Compound  Symmetry  Case  Method  Remark  Result  experiment
Cu2SrO2  No. 141  -1.6% uniaxial strain along [110]  r²SCAN  -  calculated minimum direct energy gap 2.010 eV  unstrained Cu2SrO2 (tetragonal, I41/amd): band gap 3.3 eV (direct)
Al2InN3  No. 44  +3.6% biaxial strain in the (001) plane  r²SCAN  -  volume 12.2 Å³/atom  -
PdSb2  Pnnm  -2.4% uniaxial strain along [010]  r²SCAN  without LO-TO splitting  highest phonon wavenumber at q = 0 (without LO–TO splitting) 212 cm-1  -
ordered Sc0.5In0.25Al0.25N  No. 6  -2% uniaxial strain along [010]  DFT-LDA  -  calculated energy band gap 1.93 eV  -
RuV2  No. 139  -  PET-OMAD-S (machine-learned potential)  -  bulk modulus B 231 GPa  -
CrNbN  No. 129  +2% uniaxial strain along [001]  r²SCAN  -  softest optical mode frequency at q = 0 (negative if unstable) 139.3 cm-1  -
CsNO2 (cesium nitrite)  No. 44  -  DFT-LDA  -  volume 22.8 Å³/atom  -
Cu3AgIr  No. 8  +3.6% biaxial strain in the (001) plane  HSE12s  -  E_strain 30.11 meV/atom; average in-plane stress (σ_xx + σ_yy)/2 (tensile > 0) 8.868 GPa  -
InAgCa  No. 139  on the lattice of CaMgIn  r²SCAN  -  c-axis resistivity–mean free path product 34.31 10⁻¹⁶ Ω m²  -
BaCdCO3F2  P63/m  -  DFT-LDA  -  hole conductivity effective mass (directional harmonic mean) 2.378 m0  -
Mg2Ca6N  No. 225  -  PET-OMAD-S (machine-learned potential)  -  VRH shear modulus G 13.65 GPa; aggregate Young's modulus Y (VRH) 34.67 GPa; c11 34.78 GPa; c12 20.33 GPa; c44 20.86 GPa; ν (Hill average) 0.270  -
RbO3Cl  No. 11  on the lattice of KO3Cl  PBE0-1/3  -  calculated energy band gap 9.11 eV  -